First-principles data

Q: What does HSE06 give for N on O's site next to Sr on Zr's site in monoclinic ZrO2 in P21/c (remark: N_O–Sr_Zr(+5) may not be converged; shallow levels aren't counted)?
A: The highest thermodynamically stable charge state is 5 e.

Q: What does HSE06 give for the hydrogen–silicon complex (H_i–Si_Al) in rhombohedral AlLaO3 in R-3c, rhombohedral (remark: Si_Al–H_i(+2) is lower with its parts further apart; shallow levels aren't counted)?
A: The highest thermodynamically stable charge state is 2 e.

Task: estimate the HSE06 result for the carbon–aluminum complex (C_O–Al_Si) in quartz (O2Si) in P3_221, trigonal (remark: Al_Si–C_O(+3) may not be converged; shallow levels aren't counted).
Answer: highest thermodynamically stable charge state 3 e

Task: estimate the HSE06 result for the vacancy–hafnium complex (V_O–Hf_Ga) in beta-Ga2O3 in C2/m, monoclinic (remark: Hf_Ga–v_O(+3) is lower with its parts further apart; shallow levels aren't counted).
Answer: highest thermodynamically stable charge state 3 e